DFT results

DD-PBE0 on HSE06 geometries run on α-quartz O2Si (No. 154), Ir at an interstitial site, charge 0, spin 1/2, about C1 symmetry, nucleus: Ir with 2 O at 1.97 to 2.11 Å and 1 Si at 2.25 Å, part of the defect and with the most spin (remark: transition-metal guests' couplings missed their lab check; the orbital term is left out, and may be large; the isotropic part lacks core polarization) finished: anisotropic ¹⁹³Ir hyperfine constant b (A∥ = a + 2b) = -12.4 MHz